ZnVO(SeO3)2 [P2_1/c, monoclinic] was studied in r²SCAN+U, where its mean Bader basin volume (Zn) equals 10.4 Å³, its mean Bader basin volume (V) equals 7.3 Å³, its mean Bader basin volume (Se) equals 16.5 Å³ and its mean Bader basin volume (O) equals 14.8 Å³.
C15H17AgN2O2S [P-1, triclinic] was studied in r²SCAN+rVV10 shifted to the HSE06 gap, where its refractive index at 589 nm (at 42° from c) equals 1.66, its refractive index at 589 nm (at 58° from a) equals 1.87 and its refractive index at 589 nm (at 38° from a) equals 1.90.
MAX-phase Hf2SnN was studied in r2SCAN, where its colour CIELAB (L*) equals 79, its colour CIELAB (a*) equals -4, its colour CIELAB (b*) equals -2 and its colour CIELAB (C*) equals 4.
Within r2SCAN, Na2ZrSiO5 [P2_1/c, monoclinic] is found to have a mean electron mass of 0.81 m_e.
Ce4TiO4Se4 [C2/m, monoclinic] was studied in r2SCAN, where its states at the Fermi level per eV per atom of its element (Ce 5d) equals 0.027, its states at the Fermi level per eV per atom of its element (Ce 4f) equals 2.28, its states at the Fermi level per eV per atom of its element (Ti 3d) equals 0.54, its states at the Fermi level per eV per atom of its element (O 2p) equals 0.017 and its states at the Fermi level per eV per atom of its element (Se 4p) equals 0.063.
Within r2SCAN, Sr2Ni2Cu15 [R-3m, rhombohedral] is found to have an absorption of a small sphere in water (400 to 700 nm) of 20 μm²/μm³ and an absorption of a small sphere in water (700 to 1350 nm) of 4.4 μm²/μm³.
CsF2 [I4/mmm, tetragonal] was studied in HSE06, where its calculated least direct gap equals 4.41 eV.
Within HSE06, NH4Ho(SO4)2·H2O [P2_1/c, monoclinic] (remark: 4f levels left out) is found to have a calculated least direct gap of 7.59 eV.
Ca4PbS5 [C2/m, monoclinic] was studied in r²SCAN shifted to the HSE06 gap, where its onset of direct absorption at 1 per μm equals 3.97 eV, its calculated onset above band gap equals 0.71 eV, its onset of direct absorption at 10 per μm equals 4.32 eV, its direct absorption at 589 nm equals 0.00 per μm and its efficiency of an ideal solar cell 0.5 μm thick by direct absorption equals 0.4 %.
Y2AgIn2 [C2/m] was studied in r2SCAN (remark: metallic, and in good metals electrons carry most of the heat), where its bulk over shear modulus equals 1.96, its longitudinal sound speed equals 4.14 km/s, its transverse sound speed equals 2.28 km/s, its mean sound speed equals 2.54 km/s, its Debye temperature equals 257 K and its minimum lattice thermal conductivity equals 0.56 W/(m K).
Cs3Mn2H9 [P63/mmc] was studied in r2SCAN, where its energy above hull equals 0.0 meV/atom, its cohesive energy equals 2.33 eV/atom and its density equals 3.13 g/cm³.
Within r²SCAN+rVV10, Ba2RhSb [Amm2, orthorhombic] is found to have a mean Bader basin volume (Ba) of 30.7 Å³, a mean Bader basin volume (Rh) of 33.6 Å³ and a mean Bader basin volume (Sb) of 38.7 Å³.
Ca2MnTa2O8 [C2/c, monoclinic] was studied in r²SCAN+U, where its elastic constant (C46) equals 1.7 GPa.
Within r2SCAN, CaMgPt2Ga [I-4m2, tetragonal] is found to have a quadrupole coupling size (Mg) of 0.973 MHz, a highest NQR line (Mg) of 0.292 MHz, a field gradient Vzz (Ga) of 1.11 ×10²¹ V/m², a field gradient's asymmetry (Ga) of 0.00, a quadrupole coupling size (Ga) of 4.59 MHz and a highest NQR line (Ga) of 2.29 MHz.
Within r²SCAN+U+rVV10, ZrVBr6 [P-31m, trigonal] is found to have a mean electron mass of 1.70 m_e.
Within r2SCAN, Ca2In2O5 [Pnma, orthorhombic] is found to have a gap slope with pressure of 19.6 meV/GPa, a calculated gap slope with log volume of -2.09 eV, a calculated least direct gap slope with log volume of -2.09 eV and a hydrostatic bulk modulus of 106 GPa.